Simulation summary

| formula | functional | remark | result |
|---|---|---|---|
| Σ57 (445)[1-10] symmetric tilt grain boundary in CsCl-type RhAl | RPBE | not checked against measurements; a lower structure may exist | grain boundary energy 1.463 J/m² |
| the Σ3 (111)[1-10] symmetric tilt grain boundary (coherent twin) in fcc Al | r2SCAN meta-GGA | this method missed its lab check | grain boundary energy 0.067 J/m²; excess volume per area 0.03 Å |